Calculated properties

Ag2Au4In3Ga3O12 (space group C2/m) | the study of doping limits (r2SCAN, against HSE06's band edges) | p-type pinning energy relative to the VBM: -0.86 eV